Computed values

Within PBEsol, MgHgO10 (C2/m) is found to have a mass per unit volume of 4.766 g/cm³, an average nearest-neighbor distance ⟨d_NN⟩ of 1.656 Å, a cell parameter a of 7.309 Å, a b-axis lattice constant of 5.421 Å, a c-axis length of 6.943 Å and a lattice angle β of the conventional cell of 102.9 °.
AlGaN₂ (P3m1, No. 156) (P3m1 order with 38% unlike pairs) was studied in PBE, where its mass per unit volume equals 4.624 g/cm³, its average nearest-neighbor distance ⟨d_NN⟩ equals 1.923 Å, its cell parameter a equals 3.172 Å and its c-axis length equals 20.56 Å.
Pt₂NCl (P4̄m2, No. 115) was studied in r²SCAN, where its mass per unit volume equals 11.77 g/cm³, its average nearest-neighbor distance ⟨d_NN⟩ equals 2.138 Å, its cell parameter a equals 3.082 Å, its c-axis length equals 6.532 Å and its average nearest-neighbor distance at the 4-coordinate Cl site equals 2.494 Å.
Within PBE, Hf₂SiGe (Pmma, No. 51) is found to have a mass per unit volume of 9.253 g/cm³, an average nearest-neighbor distance ⟨d_NN⟩ of 2.741 Å, a cell parameter a of 6.652 Å, a b-axis lattice constant of 3.779 Å, a c-axis length of 6.534 Å and an average nearest-neighbor distance at the 10-coordinate Hf site of 3.065 Å.
Within PBE+D3(BJ), V3ReS6Se2 (P3m1) is found to have a mass per unit volume of 5.634 g/cm³, an average nearest-neighbor distance ⟨d_NN⟩ of 2.374 Å, a cell parameter a of 3.166 Å, a c-axis length of 23.40 Å and an average nearest-neighbor distance at the 6-coordinate V site of 2.364 Å.
Within PBE, AlAuTe₂ (I4/mcm, No. 140) is found to have a mass per unit volume of 7.503 g/cm³, an average nearest-neighbor distance ⟨d_NN⟩ of 2.795 Å, a cell parameter a of 8.107 Å, a c-axis length of 6.455 Å and an average nearest-neighbor distance at the 4-coordinate Al site of 2.651 Å.
PbSnV₂H₂ (Pmm2, No. 25) was studied in PBEsol, where its mass per unit volume equals 9.185 g/cm³, its average nearest-neighbor distance ⟨d_NN⟩ equals 2.180 Å, its cell parameter a equals 3.245 Å, its b-axis lattice constant equals 4.259 Å, its c-axis length equals 5.623 Å and its average nearest-neighbor distance at the 12-coordinate Pb site equals 2.844 Å.
Sb₂S₃ (R3̄m, No. 166) was studied in PBE+D3(BJ), where its mass per unit volume equals 4.767 g/cm³, its average nearest-neighbor distance ⟨d_NN⟩ equals 2.706 Å, its cell parameter a equals 3.883 Å, its c-axis length equals 27.18 Å and its mean distance between the S site and its first-shell neighbors equals 2.769 Å. Measurements on Sb2S3 (stibnite, Pnma) find a density of 4.63 g/cm³ (calculated from X-ray cell).
Os₂LiNa₂O₆ (R3̄, No. 148) was studied in PBE, where its mass per unit volume equals 7.107 g/cm³, its average nearest-neighbor distance ⟨d_NN⟩ equals 2.070 Å, its cell parameter a equals 4.967 Å, its c-axis length equals 17.36 Å and its average nearest-neighbor distance at the 11-coordinate Na site equals 2.619 Å.
Within PBE, rock salt NaBr (+3% uniaxial strain along [001]) is found to have a mass per unit volume of 3.072 g/cm³, an average nearest-neighbor distance ⟨d_NN⟩ of 2.995 Å, a shortest Na–X distance (X in the first shell) of 2.995 Å, a maximum distance from Na to its first-shell neighbors of 3.101 Å and an average strain perpendicular to the loading direction of -0.551 %. In experiments on unstrained NaBr (cubic, Fm-3m), the density is 3.205 g/cm³ (290.65 K).
Within rev-vdW-DF2, Sc4SeTe5 (R-3m) is found to have a mass per unit volume of 5.284 g/cm³, an average nearest-neighbor distance ⟨d_NN⟩ of 2.852 Å, a cell parameter a of 4.038 Å, a c-axis length of 59.87 Å and an average nearest-neighbor distance at the 6-coordinate Sc site of 2.886 Å.
Within PBE, La₃Si₂N₃O₄ (Immm, No. 71) is found to have a mass per unit volume of 6.646 g/cm³, an average nearest-neighbor distance ⟨d_NN⟩ of 2.102 Å, a cell parameter a of 3.637 Å, a b-axis lattice constant of 3.725 Å, a c-axis length of 21.35 Å and an average nearest-neighbor distance at the 5-coordinate Si site of 1.843 Å.